formula & symmetry & method & bulk modulus B [GPa] \\
\hline
orthorhombic ordered Sn₀.₂₅Si₀.₇₅ & Cmcm, #63 & PET-OMAD-S (machine-learned potential) & 71 \\
Ti2NbTe2 & I4/mmm & rVV10 & 54 \\